Calculated properties

* ZrOSe (P213): r2SCAN lattice thermal conductivity along a at 300 K by the Boltzmann equation in r2SCAN 8.09 W/(m K), lattice thermal conductivity along b at 300 K by the Boltzmann equation in r2SCAN 8.09 W/(m K), lattice thermal conductivity along c at 300 K by the Boltzmann equation in r2SCAN 8.09 W/(m K), free path beyond which half of the heat is carried at 300 K by the Boltzmann equation in r2SCAN 49.2 nm, mean lattice thermal conductivity with one isotope of each element at 300 K by the Boltzmann equation in r2SCAN 8.38 W/(m K), share of the heat-carrying phonons' scattering that is by four-phonon collisions at 300 K by the Boltzmann equation in r2SCAN 3.0 %